DFT results

t-HfO2 (110) slab in vacuum (P42/nmc, 6 cation layers), indexed with a = 3.6 Å, b = 3.6 Å, c = 5.2 Å, coverage of 2 HCl per 26 Å² on each surface | r²SCAN+rVV10 (remark: not checked against measurements; it may have no barrier to the lower form; only metastable) | surface stress along the cell's 5.04 Å edge (positive if tensile): -2.65 N/m | surface stress perpendicular to the cell's 5.04 Å edge (positive if tensile): 0.02 N/m | magnitude of the shear surface stress along the cell's 5.04 Å edge: 0.02 N/m
wurtzite GaN (space group P63mc), interstitial N, charge +2, spin 1/2, about C1 symmetry, nucleus: Ga with 4 N at 1.92 to 1.95 Å, 5.38 Å from the atom with the most spin | DD-PBE0 on HSE06 geometries | quadrupole coupling eQVzz/h of ⁶⁹Ga: -10.3 MHz | net spin on the atom (in its Voronoi cell): 0.003 electrons
the aqueous cleavage of the Si-O bond of Si(OH)3-OSiH3 (a cluster model of SiO2) by OH⁻, no further explicit waters, etchant at 1 mol/L, associative path | B3LYP-D4/C-PCM (remark: this method missed its lab check; with so few waters the separated reactants lie too high, so the etchant seems too reactive) | Gibbs energy rise at 25 °C (between the two points that set ωB97M-V's barrier): 67.3 kJ/mol
clean Ru(0001) surface, inhibitor layer of HCOOH (bound by HCOOH → CHO2* + ½ H2), slab cell with a surface area of 1.57 nm² | rev-vdW-DF2//r²SCAN+rVV10 (remark: r2SCAN+rVV10 missed its lab check on layers' densities and losses) | reaction energy per added molecule (from 5.1 to 6.3 per nm²): -1.39 eV | reaction energy per added molecule (from 6.3 to 7 per nm²): -1.40 eV | reaction energy per added molecule (from 7 to 7.6 per nm²): -1.06 eV | reaction energy per added molecule (from 7.6 to 8.3 per nm²): 0.01 eV
the reaction CCHCHCHC* → CCHCHCC* + H* on Al/Ir-terminated IrAl(110) | harmonic transition-state theory on rev-vdW-DF2 (remark: this method missed its lab check on barriers) | log10 of the forward rate constant in s⁻¹ (200 °C): -6.2 | log10 of the forward rate constant in s⁻¹ (300 °C): -2.8 | log10 of the forward rate constant in s⁻¹ (400 °C): -0.4 | log10 of the backward rate constant in s⁻¹ (300 °C, per site at unit coverages): 1.3
gas-phase reaction ZrBr4 + H2O → ZrBr3(OH) + HBr | ωB97M-V//PBE0-D3(BJ) (remark: not checked against measurements; the barrier from the reactants' complex may be much higher) | activation enthalpy at 298 K (one step, from separated reactants): 17.9 kJ/mol | Gibbs energy of activation at 298 K and 1 bar (one step, from separated reactants): 56 kJ/mol | Gibbs energy of activation at 500 K and 1 bar (one step, from separated reactants): 83 kJ/mol | Gibbs energy of activation at 700 K and 1 bar (one step, from separated reactants): 108 kJ/mol
gas-phase reaction TaCl4(dmae) → TaCl4 + dmae, dmae: 2-dimethylaminoethoxo | ωB97M-V//PBE0-D3(BJ) (remark: not checked against measurements; unsure, as CCSD(T) disagrees) | bond dissociation enthalpy at 298 K: 463.2 kJ/mol | Gibbs energy of reaction at 298 K and 1 bar: 395 kJ/mol | Gibbs energy of reaction at 500 K and 1 bar: 349 kJ/mol | Gibbs energy of reaction at 700 K and 1 bar: 305 kJ/mol
single-silanol-terminated (101) surface of α-cristobalite SiO2 with a hydroxyl density of 4.9 nm⁻², etch step (*O)Si(CH3)3 + HF(g) → *OH + SiF(CH3)3(g) (HF breaking the last Si-O back bond), 1.63 nm² slab model | rev-vdW-DF2//r²SCAN+rVV10 (remark: not checked against measurements) | adsorption energy before reaction (negative if bound): -0.66 eV | reaction energy (from the separated reactants to the separated products): -0.13 eV | reaction energy (from the separated reactants to the adsorbed products, before desorption): -0.65 eV | desorption energy of the gaseous product: 0.52 eV
[Zn(H2O)6]^2+ + C3H4N2 <=> [Zn(C3H4N2)(H2O)5]^2+ + H2O (aqueous), ligand, in any protonation state: imidazole | r²SCAN-D4/SMD//B3LYP-D4 with no outer waters (remark: the same calculation in ωB97M-V/SMD missed its lab check; the method's mean absolute error on like measurements is 8.8 log units) | log10 of the binding constant at 25 °C: 2.6
gaseous BMe2(OMe)⁺, doublet, cation of: methoxydimethylborane | ωB97X-D3(BJ) | highest Hirshfeld spin population on one methyl ligand: 0.46 | Hirshfeld spin population on the methoxo ligand: 0.17
bare W(110), reaction HfCp(NMe2)3 → C11H22HfN3* + H* (by C-H scission; HfCp(NMe2)3 = (cyclopentadienyl)tris(dimethylamido)hafnium) at a full inhibitor layer of methanethiol (bound by MeSH → CH3S* + ½ H2; 8.1 per nm²), less one molecule per cell,, 1.48 nm² cell, gas at 10 Pa | transition-state theory on optB88-vdW//r²SCAN+rVV10 (remark: not checked against measurements; an unconfirmed saddle; the reference layer relaxed to a lower form; with estimated vibrations) | Arrhenius activation energy of the reaction from the adsorbed state (250 °C): 2.34 eV | log10 of the rate constant of the reaction from the adsorbed state in s⁻¹ (250 °C): -14.3 | log10 of the reaction probability per collision (250 °C): -26.1
formation of 2 H* from surface-bound H2 on the (110) facet of Mo with CO already adsorbed at an areal density of 7.1 nm⁻², lateral cell area: 1.12 nm² | harmonic transition-state theory on r²SCAN+rVV10//rev-vdW-DF2 (remark: the same calculation in rev-vdW-DF2 missed its lab check on clean surfaces' barriers) | log10 of the forward rate constant in s⁻¹ (200 °C): 12.3 | log10 of the forward rate constant in s⁻¹ (300 °C): 12.4 | log10 of the forward rate constant in s⁻¹ (400 °C): 12.5 | log10 of the backward rate constant in s⁻¹ (300 °C, per site at unit coverages): 4.3 | log10 of the reaction probability per collision from the gas (300 °C, if the layer doesn't block it): -0.2